First-principles data

We ran r2SCAN on BaCaGdSbO6 [C2/c] and found that its energy above hull is 52 meV/atom, its cohesive energy is 5.63 eV/atom, its density is 6.34 g/cm³ and its formation energy with spin-orbit coupling is -2.849 eV/atom.